Relaxed structures from a DFT study of the etch step (*O)2SiF2 + F(g) → (*O)SiF3 + *O• (F• breaking the Si-O back bond, from the Si side; once the site has reacted with 1 HF) on α-cristobalite SiO2(101) with 4.9 F per nm²

They can include metastable forms and reference structures, such as a clean host or a free molecule. Learned potentials proposed many of the starting structures, and made any amorphous part.

A slab (F10H9O56Si32, net moment 1 μB), relaxed in r2SCAN+rVV10 with the first 40 atoms held:
107
Lattice="12.8567 0 0 -2.0524 12.6918 0 0 0 25" pbc="T T F"
H 7.08 2.814 6
H 3.353 5.987 6
H -0.375 9.16 6
H 8.755 12.333 6
H 1.73 0.184 6.474
H 10.859 3.357 6.474
H 7.132 6.53 6.474
H 3.405 9.703 6.474
O 5.86 1.102 7.332
O 2.133 4.275 7.332
O 11.262 7.448 7.332
O 7.535 10.621 7.332
Si 6.589 2.542 7.355
Si 2.862 5.715 7.355
Si -0.866 8.888 7.355
Si 8.264 12.061 7.355
Si 2.254 0.295 7.843
O 9.267 0.518 7.774
Si 11.383 3.467 7.843
O 5.539 3.691 7.774
Si 7.656 6.64 7.843
O 1.812 6.864 7.774
Si 3.929 9.813 7.843
O 10.941 10.037 7.774
O 0 2.816 7.898
O 9.129 5.989 7.898
O 5.402 9.162 7.898
O 1.675 12.335 7.898
Si 5.232 0.017 8.345
O 2.383 1.84 8.29
Si 1.505 3.19 8.345
O 11.512 5.013 8.29
Si 10.634 6.363 8.345
O 7.785 8.186 8.29
Si 6.907 9.536 8.345
O 4.058 11.358 8.29
O 7.806 2.577 8.414
O 4.078 5.75 8.414
O 0.351 8.923 8.414
O 9.481 12.096 8.414
Si 5.376 4.891 8.847
Si 1.65 8.065 8.845
Si 10.779 11.237 8.845
Si 9.1 1.714 8.85
O 10.406 2.671 8.865
O 6.681 5.844 8.865
O 2.953 9.019 8.865
O -0.775 12.195 8.865
O 5.249 0.649 9.835
O 1.554 3.842 9.823
O 10.67 7.009 9.826
O 6.919 10.185 9.824
O 8.895 1.12 10.338
O 5.181 4.294 10.335
O 1.454 7.469 10.331
O 10.589 10.64 10.331
O 5.762 8.338 11.249
Si 4.703 0.309 11.309
O 0.344 2.099 11.314
Si 1.041 3.552 11.323
O 9.385 5.318 11.326
Si 10.134 6.748 11.324
Si 6.35 9.853 11.297
O 1.899 11.573 11.251
O 9.096 7.908 11.743
O 5.171 10.902 11.653
O 11.061 0.633 11.761
Si 9.588 1.29 11.784
O 3.678 1.435 11.848
O 7.307 3.77 11.836
Si 5.824 4.404 11.816
O -0.024 4.678 11.763
Si 2.088 7.609 11.813
Si -1.662 10.79 11.823
O 3.565 6.961 11.851
O -0.206 10.096 11.908
O 9.733 2.854 12.173
O 2.213 9.158 12.249
O -1.471 12.343 12.227
Si 12.546 0.986 12.268
Si 8.803 4.163 12.278
O 5.938 5.942 12.288
Si 5.082 7.301 12.272
Si 1.311 10.486 12.288
O 5.918 0.4 12.414
O 2.283 3.594 12.353
O 11.369 6.766 12.363
O 7.556 9.945 12.375
H 4.996 11.068 12.588
Si 3.54 2.712 12.835
O 4.883 3.588 12.834
Si -0.197 5.906 12.798
O 1.122 6.824 12.834
Si 8.876 9.118 12.791
O 10.171 10.074 12.837
O 8.715 0.527 12.895
F 12.505 1.543 13.738
F 5.104 7.944 13.71
F 1.367 11.103 13.733
F 8.819 4.677 13.764
F -0.43 5.343 14.241
F 8.665 8.534 14.23
F 3.281 2.204 14.292
Si 8.125 0.359 14.362
F 5.293 11.685 14.434
F 7.181 1.538 14.758
F 9.282 0.287 15.412
